When orthorhombic CuCsFr$_3$Br$_3$ (space group #38) is calculated with GGA-PBEsol, the bulk modulus B is 11 GPa.
When LaZrSbO6 (space group P312) is calculated with MACE-MPA-0 (machine-learned potential), the bulk modulus B is 120 GPa.
When MgPb2SnTe3S (space group Pm) is calculated with PET-OMat-S (machine-learned potential), the bulk modulus B is 26 GPa.
When tetragonal CuRh$_2$W (space group #139) is calculated with GGA-PBEsol, the bulk modulus B is 287 GPa.
We ran GGA-PBEsol on orthorhombic Nb$_2$V$_2$CN$_3$ (space group #25) and found that its bulk modulus B is 326 GPa.
When TiAgAl2 (space group P4mm) is calculated with PET-OMat-S (machine-learned potential), the bulk modulus B is 101 GPa.
When tetragonal PbCd$_4$S$_5$ (space group #139) is calculated with PET-MAD-S 1.6 (machine-learned potential), the bulk modulus B is 70 GPa.
When rhombohedral CrNb$_4$ (space group #166) is calculated with HSE, the bulk modulus B is 192 GPa.
When tetragonal ordered Hf$_{0.5}$Zr$_{1.5}$Pd (space group #99) is calculated with GGA-PBEsol, the bulk modulus B is 138 GPa.
We ran HSE on Ca2O2Cl3 (space group C2/m) and found that its bulk modulus B is 19 GPa.
We ran SevenNet-0 (machine-learned potential) on rhombohedral SnLiAs (space group #166) and found that its bulk modulus B is 33 GPa.
When CdCu4O6Sr (space group No. 25) is calculated with MACE-MPA-0 (machine-learned potential), the bulk modulus B is 72 GPa.
When orthorhombic In$_3$Nb$_2$HfTi$_6$ (space group #65) is calculated with MACE-MPA-0 (machine-learned potential), the bulk modulus B is 103 GPa.
We ran HISS on Sc3Pd2Zn (space group P4/mmm) and found that its bulk modulus B is 101 GPa.
When cubic IrNbTaHf (space group #216) is calculated with SevenNet-l3i5 (machine-learned potential), the bulk modulus B is 211 GPa.
When Sr2BiH2 (space group I4/mmm) is calculated with SevenNet-0 (machine-learned potential) (remark: doubtful: it relaxed to a cell whose proportions differ from the given one's by over 8%), the bulk modulus B is 33 GPa.
We ran PET-OMat-S (machine-learned potential) on hexagonal RuW$_4$NbC$_6$ (space group #187) and found that its bulk modulus B is 342 GPa.
When orthorhombic AlAuO$_2$ (space group #33) is calculated with GGA-PBEsol, the bulk modulus B is 95 GPa.
We ran GGA-PBEsol on rhombohedral HfSc$_2$MgO$_6$ (space group #148) and found that its bulk modulus B is 123 GPa.
When monoclinic Ga$_2$Al$_2$TeSe$_2$S (space group #6) is calculated with LDA, the bulk modulus B is 29 GPa.
When Li2Ba2ZrSe5 (space group C2/m) is calculated with PET-OMat-S (machine-learned potential), the bulk modulus B is 33 GPa.
When orthorhombic MoVGe$_4$ (space group #65) is calculated with SevenNet-0 (machine-learned potential), the bulk modulus B is 147 GPa.
When MgHg2ZnTe4 (space group R3m) is calculated with PET-OMAD-S (machine-learned potential), the bulk modulus B is 41 GPa.
When cubic InIrRuTi (space group #216) is calculated with PET-OMAD-S (machine-learned potential), the bulk modulus B is 214 GPa.